## atomic F adsorbed on amorphous SiO2 with 2.1 OSiMe3 and 2.1 OH per nm², coverage 0.69 per nm²
rev-vdW-DF2//r²SCAN+rVV10 results
remark: not checked against measurements; one small patch, and a learned potential made the glass; the surface is metastable, as it has a lower form; at best metastable, as a reacted form is lower in r2SCAN+rVV10; a bond of the surface opens
electronic adsorption energy ΔE_ads, exothermic negative: -1.96 eV
adsorption energy referenced to half a gas-phase F2 molecule: -0.78 eV